DFT results

CaCu2Ga2 (I4/mmm)
functional: r²SCAN, for the best-conducting or the mean polarisation
remark: above a zero of ε1 at 3.70 eV that is too damped to count
energy of the lowest plasmon for the best-conducting or the mean polarisation: 13.52 eV

Sc4PSe3 (Cmmm)
functional: r²SCAN, for the best-conducting or the mean polarisation
remark: above a zero of ε1 at 1.96 eV that is too damped to count
energy of the lowest plasmon for the best-conducting or the mean polarisation: 18.21 eV